DFT-PBE run on L10 FePt (P4/mmm), +1.6% biaxial strain in the (001) plane, other dimensions held finished: frequency of the lowest Γ-point optical mode (negative values denote imaginary frequencies) = 146.7 1/cm